Computed values

Crystal, Space group, Method, Result
YAgGa, P-62m, r²SCAN, average interband contribution to Im(ε) in the 800–2500 nm range 27
Ni2RhPt, P4/mmm, r²SCAN, magnetic moment per atom 0.77 μB per atom
Ni5SiAs, P4/mmm, r²SCAN, dNN(Ni–As) 2.34 Å; first-neighbor distance r(Ni–Ni) 2.43 Å; dNN(Ni–Si) 2.43 Å
Nb2Se, P4/nmm, r2SCAN+rVV10, mean Bader charge on niobium atoms 0.48 e; mean Bader charge on selenium atoms -0.96 e
Sr2MgIn3Ga4, P-4m2, r²SCAN, DOS(EF) 0.26 per eV per atom
Ce3TiSb5, P63/mcm, r2SCAN+rVV10, average interband contribution to Im(ε) in the 800–2500 nm range 24
Ca11Al14O32, C2, r²SCAN, single-crystal elastic constant C46 2.1 GPa
WOI3, P42/mnm, r2SCAN+U+rVV10, B0 30 GPa
MgCo4O8, C2/m, HSE06, calculated smallest valence-to-conduction band separation at the same k-point 2.41 eV
CeMg2Cu9, P63/mmc, r²SCAN, formation energy -0.14 eV per atom
ZnNiCr4S8, F-43m, r²SCAN, mean Zn Bader volume 13.1 Å3; mean Ni Bader volume 13.3 Å3; mean Cr Bader volume 9.5 Å3; mean S Bader volume 22.6 Å3
C5H9LiO2, P21/c, r2SCAN+rVV10 shifted to the HSE06 gap, n∞ 1.54; high-frequency dielectric constant 2.36; index of refraction n for 589 nm light 1.55; Δn (long-wavelength limit) 0.069; birefringence Δn at 589 nm 0.073; Abbe number Vd 68